{"compound": "α-quartz GeO2", "space_group": "P3121", "system": "vacancy of Ge next to interstitial H, in its lowest form at each charge", "method": "HSE06", "remark": "the supercell may bias an open shell's anisotropy; not checked against measurements", "transition level above the valence band top at a hydrostatic volume change of -1.5% (0/-1) [eV]": 3.039, "transition level above the valence band top at a hydrostatic volume change of +1.5% (0/-1) [eV]": 3.052, "transition level above the valence band top at -2% biaxial strain in the (001) plane (0/-1) [eV]": 2.995, "transition level above the valence band top at +2% biaxial strain in the (001) plane (0/-1) [eV]": 3.066, "transition level above the valence band top at -1% strain under uniaxial stress along [100] in the most favourable orientation (0/-1) [eV]": 3.049, "transition level above the valence band top at +1% strain under uniaxial stress along [100] in the most favourable orientation (0/-1) [eV]": 3.038}
{"compound": "ordered Hf0.5Zr0.5O2", "space_group": "Pc, No. 7", "system": "Cr substitutional on Hf (Cr(Hf)), alloy with ordered site occupancies, energetically preferred defect structure taken separately for each charge", "method": "HSE06", "remark": "the supercell may bias an open shell's anisotropy; not checked against measurements", "transition level above the valence band top at a hydrostatic volume change of -1.5% (-1/-2) [eV]": 4.306, "transition level above the valence band top at a hydrostatic volume change of +1.5% (-1/-2) [eV]": 4.142, "transition level above the valence band top at -2% biaxial strain in the (001) plane (-1/-2) [eV]": 4.298, "transition level above the valence band top at +2% biaxial strain in the (001) plane (-1/-2) [eV]": 4.172, "transition level above the valence band top at -1% strain under uniaxial stress along [100] (-1/-2) [eV]": 4.207, "transition level above the valence band top at +1% strain under uniaxial stress along [100] (-1/-2) [eV]": 4.237}
{"compound": "α-quartz O2Si", "space_group": "P3221, No. 154", "system": "Ir in an interstitial position (Ir(i)), lowest-energy structure taken separately for each charge", "method": "HSE06", "remark": "the supercell may bias an open shell's anisotropy; not checked against measurements", "transition level above the valence band top at a hydrostatic volume change of -1.5% (+1/0) [eV]": 4.044, "transition level above the valence band top at a hydrostatic volume change of +1.5% (+1/0) [eV]": 3.978, "transition level above the valence band top at -2% biaxial strain in the (001) plane (+1/0) [eV]": 4.020, "transition level above the valence band top at +2% biaxial strain in the (001) plane (+1/0) [eV]": 3.960, "transition level above the valence band top at -1% strain under uniaxial stress along [100] in the most favourable orientation (+1/0) [eV]": 4.018, "transition level above the valence band top at +1% strain under uniaxial stress along [100] in the most favourable orientation (+1/0) [eV]": 3.983}
{"compound": "4H-CSi", "system": "Cl substitutional on C complexed with H in an interstitial position (Cl(C)–H(i)), lowest-energy structure taken separately for each charge", "method": "HSE06", "remark": "its two charges lie on unlike sites or axes; not checked against measurements", "transition level above the valence band top at a hydrostatic volume change of -1.5% (+1/0) [eV]": 2.577, "transition level above the valence band top at a hydrostatic volume change of +1.5% (+1/0) [eV]": 2.547, "transition level above the valence band top at -2% biaxial strain in the (001) plane (+1/0) [eV]": 2.542, "transition level above the valence band top at +2% biaxial strain in the (001) plane (+1/0) [eV]": 2.397, "transition level above the valence band top at -1% strain under uniaxial stress along [100] in the most favourable orientation (+1/0) [eV]": 2.483, "transition level above the valence band top at +1% strain under uniaxial stress along [100] in the most favourable orientation (+1/0) [eV]": 2.500}
{"compound": "wurtzite GaN", "space_group": "P63mc, No. 186", "system": "H in an interstitial position complexed with a N self-interstitial (H(i)–N(i)), lowest-energy structure taken separately for each charge", "method": "HSE06", "remark": "not checked against measurements", "transition level above the valence band top at a hydrostatic volume change of -1.5% (+1/0) [eV]": 1.697, "transition level above the valence band top at a hydrostatic volume change of +1.5% (+1/0) [eV]": 1.717, "transition level above the valence band top at -2% biaxial strain in the (001) plane (+1/0) [eV]": 1.591, "transition level above the valence band top at +2% biaxial strain in the (001) plane (+1/0) [eV]": 1.574, "transition level above the valence band top at -1% strain under uniaxial stress along [100] in the most favourable orientation (+1/0) [eV]": 1.654, "transition level above the valence band top at +1% strain under uniaxial stress along [100] in the most favourable orientation (+1/0) [eV]": 1.676}
{"compound": "ferroelectric orthorhombic HfO2", "system": "Si substitutional on Hf complexed with the O vacancy (Si(Hf)–V(O)), lowest-energy structure taken separately for each charge", "method": "HSE06", "remark": "the supercell may bias an open shell's anisotropy; its two charges lie on unlike sites or axes; not checked against measurements", "transition level above the valence band top at a hydrostatic volume change of -1.5% (+2/+1) [eV]": 3.940, "transition level above the valence band top at -2% biaxial strain in the (001) plane (+2/+1) [eV]": 4.000, "transition level above the valence band top at -1% strain under uniaxial stress along [100] (+2/+1) [eV]": 4.093, "transition level above the valence band top at +1% strain under uniaxial stress along [100] (+2/+1) [eV]": 4.096}
{"compound": "sapphire (Al2O3)", "system": "F substitutional on O complexed with the O vacancy (F(O)–V(O)), lowest-energy structure taken separately for each charge", "method": "HSE06", "remark": "the supercell may bias an open shell's anisotropy; its two charges lie on unlike sites or axes; not checked against measurements", "transition level above the valence band top at a hydrostatic volume change of -1.5% (+1/0) [eV]": 6.812, "transition level above the valence band top at a hydrostatic volume change of +1.5% (+1/0) [eV]": 6.643, "transition level above the valence band top at -2% biaxial strain in the (001) plane (+1/0) [eV]": 6.623, "transition level above the valence band top at +2% biaxial strain in the (001) plane (+1/0) [eV]": 6.553, "transition level above the valence band top at -1% strain under uniaxial stress along [100] in the most favourable orientation (+1/0) [eV]": 6.692, "transition level above the valence band top at +1% strain under uniaxial stress along [100] in the most favourable orientation (+1/0) [eV]": 6.691}
{"compound": "GaInO4Zn", "space_group": "P2/m, No. 10", "system": "Ag substitutional on Ga (Ag(Ga)), chemically ordered cations, lowest-energy relaxed structure in each charge state", "method": "HSE06", "remark": "the supercell may bias an open shell's anisotropy; not checked against measurements", "transition level above the valence band top at a hydrostatic volume change of -1.5% (+1/0) [eV]": 0.282, "transition level above the valence band top at a hydrostatic volume change of +1.5% (+1/0) [eV]": 0.359, "transition level above the valence band top at -2% biaxial strain in the (001) plane (+1/0) [eV]": 0.547, "transition level above the valence band top at +2% biaxial strain in the (001) plane (+1/0) [eV]": 0.143, "transition level above the valence band top at -1% strain under uniaxial stress along [100] (+1/0) [eV]": 0.378, "transition level above the valence band top at +1% strain under uniaxial stress along [100] (+1/0) [eV]": 0.259}
{"compound": "beta-N4Si3", "system": "P substitutional on Si complexed with the N vacancy (P(Si)–V(N)), lowest-energy structure taken separately for each charge", "method": "HSE06", "remark": "not checked against measurements", "transition level above the valence band top at a hydrostatic volume change of -1.5% (+2/0) [eV]": 1.726, "transition level above the valence band top at a hydrostatic volume change of +1.5% (+2/0) [eV]": 1.773, "transition level above the valence band top at -2% biaxial strain in the (001) plane (+2/0) [eV]": 1.431, "transition level above the valence band top at +2% biaxial strain in the (001) plane (+2/0) [eV]": 2.042, "transition level above the valence band top at -1% strain under uniaxial stress along [100] in the most favourable orientation (+2/0) [eV]": 1.734, "transition level above the valence band top at +1% strain under uniaxial stress along [100] in the most favourable orientation (+2/0) [eV]": 1.804}
{"compound": "zinc blende AlAs", "system": "C substitutional on As complexed with the As vacancy (C(As)–V(As)), lowest-energy structure taken separately for each charge", "method": "HSE06", "remark": "not checked against measurements", "transition level above the valence band top at a hydrostatic volume change of -1.5% (+2/0) [eV]": 0.510, "transition level above the valence band top at a hydrostatic volume change of +1.5% (+2/0) [eV]": 0.714, "transition level above the valence band top at +2% biaxial strain in the (001) plane in the most favourable orientation (+2/0) [eV]": 0.627, "transition level above the valence band top at +1% strain under uniaxial stress along [110] in the most favourable orientation (+2/0) [eV]": 0.609}
{"compound": "Si-I", "system": "In on a lattice site complexed with a lattice vacancy (In(Si)–V(Si)), lowest-energy structure taken separately for each charge", "method": "HSE06", "remark": "the spin is unsure", "transition level above the valence band top at a hydrostatic volume change of -1.5% (0/-1) [eV]": 0.594, "transition level above the valence band top at a hydrostatic volume change of +1.5% (0/-1) [eV]": 0.592, "transition level above the valence band top at -2% biaxial strain in the (001) plane in the most favourable orientation (0/-1) [eV]": 0.554, "transition level above the valence band top at +2% biaxial strain in the (001) plane in the most favourable orientation (0/-1) [eV]": 0.451, "transition level above the valence band top at -1% strain under uniaxial stress along [110] in the most favourable orientation (0/-1) [eV]": 0.524, "transition level above the valence band top at +1% strain under uniaxial stress along [110] in the most favourable orientation (0/-1) [eV]": 0.575}
{"compound": "zircon (O4SiZr)", "system": "F substitutional on O complexed with H in an interstitial position (F(O)–H(i)), lowest-energy structure taken separately for each charge", "method": "HSE06", "remark": "the supercell may bias an open shell's anisotropy; not checked against measurements", "transition level above the valence band top at a hydrostatic volume change of -1.5% (0/-1) [eV]": 6.124, "transition level above the valence band top at a hydrostatic volume change of +1.5% (0/-1) [eV]": 5.959, "transition level above the valence band top at -2% biaxial strain in the (001) plane (0/-1) [eV]": 6.188, "transition level above the valence band top at +2% biaxial strain in the (001) plane (0/-1) [eV]": 5.876, "transition level above the valence band top at -1% strain under uniaxial stress along [100] in the most favourable orientation (0/-1) [eV]": 6.075, "transition level above the valence band top at +1% strain under uniaxial stress along [100] in the most favourable orientation (0/-1) [eV]": 6.003}
{"compound": "wurtzite OZn", "space_group": "P63mc, No. 186", "system": "As substitutional on O (As(O)), lowest-energy structure taken separately for each charge", "method": "HSE06", "remark": "not checked against measurements", "transition level above the valence band top at a hydrostatic volume change of -1.5% (+1/0) [eV]": 1.351, "transition level above the valence band top at a hydrostatic volume change of +1.5% (+1/0) [eV]": 1.384, "transition level above the valence band top at +2% biaxial strain in the (001) plane (+1/0) [eV]": 1.406, "transition level above the valence band top at -1% strain under uniaxial stress along [100] in the most favourable orientation (+1/0) [eV]": 1.322, "transition level above the valence band top at +1% strain under uniaxial stress along [100] in the most favourable orientation (+1/0) [eV]": 1.376}
{"compound": "CuAu-type In0.5Ga0.5As", "system": "Ga vacancy complexed with H in an interstitial position (V(Ga)–H(i)), alloy with ordered site occupancies, energetically preferred defect structure taken separately for each charge", "method": "HSE06", "remark": "not checked against measurements", "transition level above the valence band top at a hydrostatic volume change of -1.5% (-1/-2) [eV]": 0.325, "transition level above the valence band top at a hydrostatic volume change of +1.5% (-1/-2) [eV]": 0.360, "transition level above the valence band top at -2% biaxial strain in the (001) plane (-1/-2) [eV]": 0.216, "transition level above the valence band top at +2% biaxial strain in the (001) plane (-1/-2) [eV]": 0.420, "transition level above the valence band top at -1% strain under uniaxial stress along [100] of the tetragonal cell in the most favourable orientation (-1/-2) [eV]": 0.277, "transition level above the valence band top at +1% strain under uniaxial stress along [100] of the tetragonal cell in the most favourable orientation (-1/-2) [eV]": 0.338}
{"compound": "w-AlN", "system": "Ga substitutional on Al complexed with an O substitutional on N (Ga(Al)–O(N)), lowest-energy structure taken separately for each charge", "method": "HSE06", "remark": "not checked against measurements", "transition level above the valence band top at a hydrostatic volume change of -1.5% (+1/-1) [eV]": 4.612, "transition level above the valence band top at a hydrostatic volume change of +1.5% (+1/-1) [eV]": 4.510, "transition level above the valence band top at -2% biaxial strain in the (001) plane (+1/-1) [eV]": 4.788, "transition level above the valence band top at +2% biaxial strain in the (001) plane (+1/-1) [eV]": 4.270, "transition level above the valence band top at -1% strain under uniaxial stress along [100] in the most favourable orientation (+1/-1) [eV]": 4.596, "transition level above the valence band top at +1% strain under uniaxial stress along [100] in the most favourable orientation (+1/-1) [eV]": 4.502}
{"compound": "C", "space_group": "Fd-3m, No. 227", "system": "N in an interstitial position (N(i)), lowest-energy structure taken separately for each charge", "method": "HSE06", "transition level above the valence band top at a hydrostatic volume change of -1.5% (0/-1) [eV]": 4.024, "transition level above the valence band top at a hydrostatic volume change of +1.5% (0/-1) [eV]": 4.009, "transition level above the valence band top at -2% biaxial strain in the (001) plane in the most favourable orientation (0/-1) [eV]": 3.777, "transition level above the valence band top at +2% biaxial strain in the (001) plane in the most favourable orientation (0/-1) [eV]": 3.702, "transition level above the valence band top at -1% strain under uniaxial stress along [110] in the most favourable orientation (0/-1) [eV]": 3.927, "transition level above the valence band top at +1% strain under uniaxial stress along [110] in the most favourable orientation (0/-1) [eV]": 3.936}